Compound & Symmetry & System & Theory & Result \\
\hline
monoclinic Tl3TmF6 & P2_1/c, #14 & - & the Bethe-Salpeter equation (on r2SCAN's bands) & lowest singlet exciton binding energy from the Bethe–Salpeter equation 0.963 eV; energy of the lowest singlet exciton relative to the lowest triplet 741.6 meV; oscillator strength of the first bright exciton along its strongest polarization direction 16.1 per nm³; total oscillator strength of the lowest bright exciton 5.38 per nm³; splitting between the lowest singlet and the first non-dark singlet 128 meV; splitting between the lowest singlet and the lowest bright exciton 128 meV \\
Te2O5 & C2/c & - & the Bethe-Salpeter equation (on r2SCAN's bands) & lowest singlet exciton binding energy from the Bethe–Salpeter equation 0.604 eV; splitting between the lowest singlet and the lowest bright exciton 0.000 meV; splitting between the lowest singlet and the first non-dark singlet 0.000 meV; total oscillator strength of the lowest bright exciton 0.83 per nm³; oscillator strength of the first bright exciton along its strongest polarization direction 2.5 per nm³; energy of the lowest singlet exciton relative to the lowest triplet 261.1 meV \\
K$_2$O$_8$RbTbV$_2$ & P$\bar{3}$m1, No. 164 & - & the Bethe-Salpeter equation (on r2SCAN's bands) & lowest singlet exciton binding energy from the Bethe–Salpeter equation 2.316 eV; energy of the lowest singlet exciton relative to the lowest triplet 364.9 meV; splitting between the lowest singlet and the first non-dark singlet 147 meV; splitting between the lowest singlet and the lowest bright exciton 147 meV \\
potassium actinium sulfide KAcS$_2$ & P4/mmm, No. 123 & - & the Bethe-Salpeter equation (on r2SCAN's bands) & lowest singlet exciton binding energy from the Bethe–Salpeter equation 0.270 eV; energy of the lowest singlet exciton relative to the lowest triplet 16.2 meV; oscillator strength of the first bright exciton along its strongest polarization direction 1.0 per nm³; total oscillator strength of the lowest bright exciton 0.66 per nm³; splitting between the lowest singlet and the first non-dark singlet 0.000 meV; splitting between the lowest singlet and the lowest bright exciton 0.000 meV \\
cesium chloride CsCl$_3$ & R$\bar{3}$m, No. 166 & - & the Bethe-Salpeter equation (on r2SCAN's bands) & lowest singlet exciton binding energy from the Bethe–Salpeter equation 2.614 eV; energy of the lowest singlet exciton relative to the lowest triplet 634.8 meV; oscillator strength of the first bright exciton along its strongest polarization direction 12.9 per nm³; total oscillator strength of the lowest bright exciton 4.30 per nm³; splitting between the lowest singlet and the first non-dark singlet 1763 meV; splitting between the lowest singlet and the lowest bright exciton 1763 meV \\
Rb3NaEr2(IO3)F9 & R3m & gap: G0W0 & the Bethe-Salpeter equation (on r2SCAN's bands) & lowest singlet exciton binding energy from the Bethe–Salpeter equation 2.643 eV; splitting between the lowest singlet and the lowest bright exciton 235 meV; splitting between the lowest singlet and the first non-dark singlet 0.000 meV; total oscillator strength of the lowest bright exciton 0.77 per nm³; oscillator strength of the first bright exciton along its strongest polarization direction 1.1 per nm³; energy of the lowest singlet exciton relative to the lowest triplet 906.4 meV \\
NaCaSnBrCl4 & P21/c & - & the Bethe-Salpeter equation (on r2SCAN's bands) & lowest singlet exciton binding energy from the Bethe–Salpeter equation 0.711 eV \\
Er$_2$F$_9$NaO$_3$Rb$_4$Se & R3m, No. 160 & gap: G0W0 & the Bethe-Salpeter equation (on r2SCAN's bands) & lowest singlet exciton binding energy from the Bethe–Salpeter equation 2.298 eV; splitting between the lowest singlet and the lowest bright exciton 0.000 meV; splitting between the lowest singlet and the first non-dark singlet 0.000 meV; total oscillator strength of the lowest bright exciton 1.01 per nm³; oscillator strength of the first bright exciton along its strongest polarization direction 1.5 per nm³; energy of the lowest singlet exciton relative to the lowest triplet 1145.8 meV \\